Simulation summary

Si$_{4}$O$_{5}$N$_{2}$/Si(001), Si dangling bond (backed by three Si, a model of the Pb1 centre) near the interface, 1.0 Å into the Si from interface 2, total charge 0, reaction: Si-F → bare Si + F in a nearby bond by RPBE + transition-state theory with a kT/h prefactor (remark: one path at one site in one model; the bonds that change differ from those named; may include a change elsewhere in the stack; not checked against measurements) -> log₁₀(k$_{f}$ / s⁻¹) at 125 °C -14.9, log₁₀(k$_{f}$ / s⁻¹) at 400 °C -3.3